DFT results

| Compound | Symmetry | Case | Theory | Remark | Result |
|---|---|---|---|---|---|
| Zr2Bi | I4/mmm | on the lattice of Ti2Bi | DFT (r2SCAN) | - | softest optical mode frequency at q = 0 (negative if unstable) 62.54 cm⁻¹ |
| AuBC$_{4}$N$_{4}$ | P$\bar{4}$3m | - | DFT (PBEsol) | doubtful: two programs disagree under PBEsol | softest optical mode frequency at q = 0 (negative if unstable) -44.56 cm⁻¹ |
| Sn$_{2}$Ir$_{2}$Cd | P$\bar{3}$m1 | (0001) in-plane biaxial strain of +3% | HISS | - | softest optical mode frequency at q = 0 (negative if unstable) 68.26 cm⁻¹ |
| Pb$_{3}$Sr$_{2}$BaS$_{6}$ | C2/m | fixed BaCa$_{2}$Pb$_{3}$S$_{6}$ cell | DFT (PBEsol) | - | softest optical mode frequency at q = 0 (negative if unstable) 55.82 cm⁻¹; one-third of the trace of the high-frequency dielectric tensor 7.734; n$_{avg}$ (long-wavelength limit, mean over directions) 2.781 |
| HfS | I41md | -3% biaxial strain in the (001) plane, other dimensions held | DFT (r2SCAN) | - | softest optical mode frequency at q = 0 (negative if unstable) 134.2 cm⁻¹ |
| BiLa$_{3}$S$_{3}$ | C2/m | - | SevenNet-l3i5+D3(BJ) (machine-learned potential) | - | softest optical mode frequency at q = 0 (negative if unstable) 21.13 cm⁻¹ |
| AgCs$_{5}$I$_{4}$ | I4/mmm | - | DFT (r2SCAN) | - | softest optical mode frequency at q = 0 (negative if unstable) 11.62 cm⁻¹; n$_{avg}$ (long-wavelength limit, mean over directions) 1.719 |
| HfSnSSe$_{3}$ | P3m1 | - | rVV10 | - | softest optical mode frequency at q = 0 (negative if unstable) 22.63 cm⁻¹ |
| RhLuF$_{6}$ | R$\bar{3}$ | - | PET-MAD-S 1.6+D3(BJ) (machine-learned potential) | - | softest optical mode frequency at q = 0 (negative if unstable) 131.5 cm⁻¹ |
| TlNaSSe | I2$_{1}$2$_{1}$2$_{1}$ | - | MACE-MPA-0 (machine-learned potential) | doubtful: it relaxed to a cell whose proportions differ from the given one's by over 8% | softest optical mode frequency at q = 0 (negative if unstable) 47.32 cm⁻¹ |
| ordered Ta$_{3}$Te$_{1.5}$S$_{0.5}$ | Amm2 | -3% uniaxial strain parallel to [010] | rVV10 | - | softest optical mode frequency at q = 0 (negative if unstable) 41.36 cm⁻¹ |
| ordered Sn$_{0.5}$Ge$_{0.5}$S$_{0.25}$Se$_{0.75}$ | R3m | ε = +1.5% along [11$\bar{2}$0], all other strain components zero | DFT (r2SCAN) | - | softest optical mode frequency at q = 0 (negative if unstable) 35.79 cm⁻¹ |